Simulation summary

compound	symmetry	method	result
Rb2YAcS4	P2/m	r2SCAN+rVV10	4p orbital population per Rb atom (occupied states) 6.0; occupied Rb 4p band center relative to the valence band maximum -9.95 eV; 4d orbital population per Y atom (occupied states) 1.6; 6d orbital population per Ac atom (occupied states) 1.8; 5f orbital population per Ac atom (occupied states) 0.5; occupied Ac 5f band center relative to the valence band maximum -2.11 eV
Pr2NiCoO6	R-3	r2SCAN+U	E_form -2.46 eV atom⁻¹